A Ga atom (bonded to 4 O; to 5 O without the defect; 3.05 Å from the defect) at an O vacancy holding one H (charge -1; as H on metal; the missing O was bonded to 1 Ga and 3 Zn; nearest metals Ga at 1.8 Å, Zn at 2.6 Å, Zn at 2.6 Å, Zn at 2.7 Å and Ga at 2.8 Å) in amorphous oxide of Ga and Zn in the atomic ratio 1:1 was studied in r2SCAN (remark: such values missed their lab check; a learned potential made the glass; metals trap two of the electrons; includes a lasting rearrangement of the glass), where its C_Q (e²qQ/h) of ⁷¹Ga equals 22.3 MHz and its electric field gradient asymmetry parameter equals 0.45.
Within RPBE-D3//r²SCAN+rVV10, Ti(NMe2)4 adsorbed on bare Si0.5Ge0.5(100), with buckled dimers (p(2×2)) (coverage 0.82 per nm², intact) (remark: the same calculation in r2SCAN+rVV10 missed its lab check; partly dissociated, with a bond stretched by over 18%; one random arrangement of the alloy) is found to have an E_slab+ads − E_slab − E_ads,free of -2.47 eV.
Within HSE06 on r²SCAN geometries, an O atom (bonded to 1 In and 2 Zn; 3.90 Å from the defect) at interstitial H (charge +1; as a hydroxyl; nearest metals In at 2.5 Å, In at 2.6 Å, Ga at 2.6 Å, Zn at 2.7 Å and In at 2.7 Å) in a-In–Ga–Zn–O with cation ratio In:Ga:Zn = 2:1:3 (remark: such values missed their lab check; a learned potential made the glass) is found to have a nuclear quadrupole coupling constant C_Q of ¹⁷O of -3.64 MHz.
A surface Ga atom (bonded to 3 O, and to N of the adsorbate; level with the adsorbate-free surface's top heavy atom; one of 2 alike) beside the adsorbed product of the step Hf(NMe2)4 → Hf(NMe2)3* + NMe2* on bare β-Ga2O3(010) (coverage 0.73 per nm²) was studied in PBEsol ΔSCF on r²SCAN+rVV10 geometries (remark: its lab check passed, but had no case like this; the surface is metastable, as it has a lower form; its calibration, in a metal, may not carry over; the product may have lower forms), where its EB(Ga 2p3/2) (adsorbate-free surface E_vac = 0, calibrated to one experimental line) equals 1122.61 eV.
A defect pair of Hf on the Si site and a Si antisite on the N site in β-Si3N4 (charge -2, spin 1/2, on the N site with 3 Si at a mean 1.74 Å, about C1 symmetry, nucleus: Si with 3 N at 1.78 to 1.83 Å and 1 Si at 2.39 Å, 2.39 Å from the atom with the most spin) was studied in DD-PBE0 on HSE06 geometries (remark: the isotropic part lacks core polarization), where its ²⁹Si isotropic hyperfine coupling constant equals 14.8 MHz and its axial component b of the ²⁹Si hyperfine tensor (A∥ = a + 2b) equals -14.5 MHz.
The reaction Ga(C2H5)3(g) + NH2* → NH(Ga(C2H5)2)* + C2H6(g) (exchange with a surface group; the two bonds swap partners) at a surface In atom on H-terminated InN(0001) apart from the reaction site (H on three top atoms in four, a neighbouring In bears H, 1.30 nm² cell) was studied in HSE06-D3(BJ)//r²SCAN+rVV10 (remark: not checked against measurements; the surface rearranged as it relaxed), where its E_rxn (separated products vs. separated reactants) equals -1.15 eV, its reaction energy from separated reactants to adsorbed products, before desorption equals -1.68 eV and its E_des (product) equals 0.53 eV.
Ga on the Al site in Mo3Al in Pm-3n was studied in r2SCAN, where its Bader charge on Ga equals -0.33 e, its magnetic moment on the Ga atom equals 0 μB, its relaxation volume equals -0.3 Å^3 and its d_min(Ga-Mo) equals 2.77 Å.
Within LAK on r²SCAN geometries, an O atom (bonded to 3 In and 1 Ga; 3.12 Å from the defect) at an O vacancy holding two H (charge +2; as one H on metal and a hydroxyl; the missing O was bonded to 2 In and 2 Ga; nearest metals Ga at 1.8 Å, In at 2.4 Å, Ga at 2.4 Å, In at 2.4 Å and Ga at 3.4 Å) in amorphous oxide of In and Ga in the atomic ratio 3:1 (remark: such values missed their lab check; a learned potential made the glass) is found to have a nuclear quadrupole coupling constant C_Q of ¹⁷O of 2.60 MHz.
an unsupported 6-cation-layer Hf0.5Zr0.5O2 (101) slab cleaved from the tetragonal P42/nmc phase (indexed on a 3.6 × 3.6 × 5.2 Å cell, Hf and Zr in alternate planes, bare, doped with 1 Ti for Hf per 45 Å² cell, dopants in the outermost cation layer) was studied in r²SCAN+rVV10 (remark: not checked against measurements; the doped film is only metastable), where its layer-resolved mean bond-vector change on doping, cation layer 1 from the dopant side equals 0.44 Å, its layer-resolved mean bond-vector change on doping, cation layer 2 from the dopant side equals 0.26 Å, its layer-resolved mean bond-vector change on doping, cation layer 3 from the dopant side equals 0.11 Å, its layer-resolved mean bond-vector change on doping, cation layer 4 from the dopant side equals 0.03 Å, its layer-resolved mean bond-vector change on doping, cation layer 5 from the dopant side equals 0.01 Å and its layer-resolved mean bond-vector change on doping, cation layer 6 from the dopant side equals 0.02 Å.
A freestanding 0.46-nm-thick (10-10)-oriented thin film of Al3Ir in P63/mmc (4 atomic layers, both faces Al-terminated) was studied in RPBE on rescaled r²SCAN geometries (remark: this method missed its lab check on elements' work functions; partly reconstructed from the ideal cut), where its workfunction ϕ equals 4.30 eV.
N_Te substitutional defect at a 30° Shockley partial with Cd core in CdTe in F-43m (Burgers vector 1/6⟨112⟩, line along ⟨110⟩, glide plane (111), core structure: glide set, unreconstructed, one defect per 18.5 Å of line) was studied in r2SCAN, where its nearest-neighbor distance of N at the dislocation core, charge state -1 equals 2.12 Å, its Löwdin charge on N at the dislocation core in charge state -1 equals -1.54 e, its distance of the lowest-energy site from the dislocation core centre, charge state -1 equals 2.9 Å and its excess Voronoi volume of its most stable site in the clean dislocation core, for charge state -1 equals -1.3 %.
Within r²SCAN+rVV10, a Ti atom (bonded to 4 Br, and to 4 Mo of the surface) of intact adsorbed TiBr4 on clean Mo(110) surface (coverage 0.89 per nm²) (remark: partly dissociated, with a bond stretched by over 18%; at best metastable, as a reacted form is lower) is found to have a shortest Ti–Br bond length of 2.61 Å, a longest Ti-Br bond distance of 2.90 Å, a shortest Ti–Mo bond length to the surface of 2.51 Å, a longest Ti–Mo bond length to the surface of 3.25 Å and a vertical position with respect to the top non-H surface atom prior to adsorption of 2.0 Å.